{"compound": "amorphous Al2O3 with 7.2 OH per nm²", "system": "reaction MoCp2H2 → MoH(C5H5)2* + H* (MoCp2H2 = bis(cyclopentadienyl)dihydridomolybdenum), 1.11 nm² cell, gas at 10 Pa", "method": "transition-state theory on rev-vdW-DF2//r2SCAN+rVV10", "remark": "this method missed its lab check on sticking probabilities; one patch of a glass that a learned potential made; the slab has a lower form; with estimated vibrations", "log10 of the rate constant of the reaction from the adsorbed state in s⁻¹ (250 °C)": -5.7}
{"compound": "methylated a-SiO₂ slab modeling SiOCH, bearing 2.8 Si-CH₃ groups and 1.4 OH groups per nm²", "system": "reaction O-[C3H9Si]* + Ta(NMe2)5 → O-Ta(NMe2)4* + [C3H9Si]NMe2 (Ta(NMe2)5 = pentakis(dimethylamido)tantalum) at a full inhibitor layer of (dimethylamino)trimethylsilane (bound by SiMe3(NMe2) + H* → SiC3H9* + C2H7N; 0.7 per nm²), A = 1.45 nm², P = 10 Pa", "method": "transition-state theory on rev-vdW-DF2//r2SCAN+rVV10", "remark": "not checked against measurements; a higher saddle may lie on the way; from a constrained structure, not a true saddle; one patch of a glass that a learned potential made; the slab may have a lower form; with estimated vibrations", "log10 of the rate constant of the reaction from the adsorbed state in s⁻¹ (250 °C)": -11.8}
{"compound": "bare W(110)", "system": "reaction HfCl4 → HfCl3* + Cl* at a full inhibitor layer of (dimethylamino)trimethylsilane (bound by SiMe3(NMe2) → SiC5H14N* + ½ H2; 2.0 per nm²), 1.48 nm² cell, gas at 10 Pa", "method": "transition-state theory on rev-vdW-DF2//r2SCAN+rVV10", "remark": "not checked against measurements; from a constrained structure, not a true saddle; the inhibitors move aside, over an unknown barrier; the rate leaves out the wait in a deeper state, so may be far too fast; the top may be a constrained point on the way into the layer; with estimated vibrations", "log10 of the rate constant of the reaction from the adsorbed state in s⁻¹ (250 °C)": 7.4}
{"compound": "bare Ru(0001)", "system": "reaction [C2H3O2]* + HfCp(NMe2)3 → NMe2* + [C2H3O2]Hf(C5H5)(NMe2)2* (HfCp(NMe2)3 = (cyclopentadienyl)tris(dimethylamido)hafnium) at a full inhibitor layer of acetic acid (bound by AcOH → C2H3O2* + ½ H2; 7.6 per nm²), less one molecule per cell,, 1.57 nm² cell, gas at 10 Pa", "method": "transition-state theory on optB88-vdW//r2SCAN+rVV10", "remark": "not checked against measurements; from a constrained structure, not a true saddle; with estimated vibrations", "log10 of the rate constant of the reaction from the adsorbed state in s⁻¹ (250 °C)": -29.4}
{"compound": "clean Cu(111) surface", "system": "reaction HfCp(NMe2)3 → Hf(C5H5)(NMe2)2* + NMe2* (HfCp(NMe2)3 = (cyclopentadienyl)tris(dimethylamido)hafnium) at a full inhibitor layer of 1,3-dimethylimidazol-2-ylidene (bound by IMe → C5H7N2* + ½ H2; 3.4 per nm²), A = 1.48 nm², P = 10 Pa", "method": "transition-state theory on rev-vdW-DF2//r2SCAN+rVV10", "remark": "not checked against measurements; a surface atom is drawn up, over an unknown barrier; from a constrained structure, not a true saddle; with estimated vibrations", "log10 of the rate constant of the reaction from the adsorbed state in s⁻¹ (250 °C)": -22.2}
{"compound": "amorphous HfO₂ film surface with an areal OH density of 6.7/nm²", "system": "reaction Hf(NMe2)4 → HfC8H24N4(H)* (in which the surface's O-H bond parts, with what it took from the surface in brackets; Hf(NMe2)4 = tetrakis(dimethylamido)hafnium) at a full inhibitor layer of butylphosphonic acid (bound by BuPO3H2 + OH* → PC4H10O3* + H2O; 3.3 per nm²), A = 1.19 nm², P = 10 Pa", "method": "transition-state theory on ωB97M-V//r2SCAN+rVV10", "remark": "not checked against measurements; an unconfirmed saddle; one patch of a glass that a learned potential made; with estimated vibrations", "log10 of the rate constant of the reaction from the adsorbed state in s⁻¹ (250 °C)": -2.2}
{"compound": "bare Pt(111)", "system": "reaction Hf(NMe2)4 → Hf(NMe2)3* + NMe2* (Hf(NMe2)4 = tetrakis(dimethylamido)hafnium), 1.07 nm² cell, gas at 10 Pa", "method": "transition-state theory on optB88-vdW//r2SCAN+rVV10", "remark": "r2SCAN+rVV10 missed its lab check on sticking probabilities; a higher saddle may lie on the way; crowded by its periodic images; its electronic state is in doubt; with estimated vibrations", "log10 of the rate constant of the reaction from the adsorbed state in s⁻¹ (250 °C)": 3.0}
{"compound": "amorphous Si₃N₄ surface with 4.3 NH₂ nm⁻² and 4.3 NH nm⁻²", "system": "reaction N-[C2H6ClSi]* + HfCl4 → N-HfCl3* + [C2H6ClSi]Cl at a full inhibitor layer of dichlorodimethylsilane (bound by SiMe2Cl2 + H* → SiC2H6Cl* + HCl; 2.6 per nm²), less one molecule per cell,, A = 1.16 nm², P = 10 Pa", "method": "transition-state theory on rev-vdW-DF2//r2SCAN+rVV10", "remark": "not checked against measurements; an unconfirmed saddle; its edge-sharing tetrahedra may be unusually reactive; one patch of a glass that a learned potential made; the slab has a lower form; with estimated vibrations", "log10 of the rate constant of the reaction from the adsorbed state in s⁻¹ (250 °C)": -19.4}
{"compound": "native copper oxide modeled as Cu₂O(100) with 5.6 bridging OH nm⁻²", "system": "reaction Mo(NMe2)4 → Mo(NMe2)3* + NMe2* (with further changes of bonds; Mo(NMe2)4 = tetrakis(dimethylamido)molybdenum), A = 1.43 nm², P = 10 Pa", "method": "transition-state theory on rev-vdW-DF2//r2SCAN+rVV10", "remark": "this method missed its lab check on sticking probabilities; a lower path may exist; its electronic state is in doubt; with estimated vibrations", "log10 of the rate constant of the reaction from the adsorbed state in s⁻¹ (250 °C)": 2.7}
{"compound": "bare TiN(100) slab", "system": "reaction [C4H7O]* + Ru(dmbd)(CO)3 → [C4H7O]Ru(dmbd)(CO)2* + CO (Ru(dmbd)(CO)3 = tricarbonyl(2,3-dimethylbutadiene)ruthenium) at a full inhibitor layer of butanal (bound by butanal → C4H7O* + ½ H2; 5.6 per nm²), less one molecule per cell,, A = 1.78 nm², P = 10 Pa", "method": "transition-state theory on optB88-vdW//r2SCAN+rVV10", "remark": "not checked against measurements; from a constrained structure, not a true saddle; its electronic state is in doubt; with estimated vibrations", "log10 of the rate constant of the reaction from the adsorbed state in s⁻¹ (250 °C)": -24.4}
{"compound": "amorphous TiO₂ film surface with an areal OH density of 4.1/nm²", "system": "reaction [C5H6N]* + Ru(tmm)(CO)3 → [C5H6N]Ru(tmm)(CO)2* + CO (Ru(tmm)(CO)3 = tricarbonyl(trimethylenemethane)ruthenium) at a full inhibitor layer of pyridine (bound by pyridine + H* → C5H6N*; 1.4 per nm²), less one molecule per cell,, A = 1.46 nm², P = 10 Pa", "method": "transition-state theory on ωB97M-V//r2SCAN+rVV10", "remark": "not checked against measurements; an unconfirmed saddle; one patch of a glass that a learned potential made; with estimated vibrations", "log10 of the rate constant of the reaction from the adsorbed state in s⁻¹ (250 °C)": -4.7}